1. C (Fd-3m), substitutional gold dopant (Au_{C}), charge 0, spin 3/2, about Td symmetry, nucleus: C with 4 C at 1.52 to 1.54 Å, 5.07 Å from the atom with the most spin, mean of 12 alike: DFT-HSE06 carbon-13 contact hyperfine coupling 2.02 MHz, dipolar ¹³C hyperfine coupling constant T (A∥ = a_iso + 2T) 0.43 MHz, site spin magnetisation (Voronoi-cell integration) 0.007 electrons, s-projected spin magnetization within the atom's PAW sphere 0.001 electrons, N_p↑ − N_p↓ in the atom's PAW sphere 0.005 electrons
2. 4H-SiC (P63mc), C on Si's site next to Sc on Si's site, 4H polytype, charge 0, spin 1/2, on the hexagonal site of Si and the quasi-cubic site of Si, about Cs symmetry, nucleus: C with 3 C at 1.41 to 1.55 Å, part of the defect, 2.74 Å from the atom with the most spin: DFT-HSE06 carbon-13 contact hyperfine coupling 8.36 MHz, dipolar ¹³C hyperfine coupling constant T (A∥ = a_iso + 2T) -2.08 MHz, site spin magnetisation (Voronoi-cell integration) -0.012 electrons, N_p↑ − N_p↓ in the atom's PAW sphere -0.016 electrons
3. beta-Ga2O3 (C2/m), C on O's site next to Cl on O's site, charge 0, spin 1/2, on the O site with 3 Ga at a mean 1.91 Å and the O site with 4 Ga at a mean 2.01 Å, about Cs symmetry, nucleus: C with 4 Ga at 1.91 to 2.19 Å, part of the defect and with the most spin: r2SCAN on HSE06 geometries (remark: this charge is never the stable one; in a test radical the isotropic part was over 25% off the all-electron value) carbon-13 contact hyperfine coupling 105 MHz, dipolar ¹³C hyperfine coupling constant T (A∥ = a_iso + 2T) 59.5 MHz
4. alpha-quartz SiO2 (P3_221), carbon-potassium pair (C_{Si}–K_{i}), charge 0, spin 1/2, about C1 symmetry, nucleus: C with 3 O at 1.31 to 1.38 Å and 1 K at 3.04 Å, part of the defect and with the most spin: r2SCAN on HSE06 geometries (remark: in a test radical the isotropic part was over 25% off the all-electron value) carbon-13 contact hyperfine coupling 529 MHz, dipolar ¹³C hyperfine coupling constant T (A∥ = a_iso + 2T) 72.0 MHz
5. monoclinic ZrO2, carbon-carbon pair (C_{O}–C_{O}), charge +1, spin 1/2, on the O site with 3 Zr at a mean 2.09 Å and the O site with 3 Zr at a mean 2.09 Å, about C1 symmetry, nucleus: C with 1 C at 1.29 Å and 3 Zr at 2.33 to 2.67 Å, part of the defect and with the most spin: DD-PBE0 on HSE06 geometries carbon-13 contact hyperfine coupling -1.61 MHz, dipolar ¹³C hyperfine coupling constant T (A∥ = a_iso + 2T) 19.0 MHz, site spin magnetisation (Voronoi-cell integration) 0.240 electrons
6. h-BN (P63/mmc), C on N's site next to C on N's site, at the measured lattice, charge -1, spin 1/2, about C2v symmetry, nucleus: C with 3 B at 1.48 to 1.50 Å, part of the defect and with the most spin, mean of 2 alike: PBEsol on HSE06 geometries carbon-13 contact hyperfine coupling 8.07 MHz, dipolar ¹³C hyperfine coupling constant T (A∥ = a_iso + 2T) 25.7 MHz, site spin magnetisation (Voronoi-cell integration) 0.288 electrons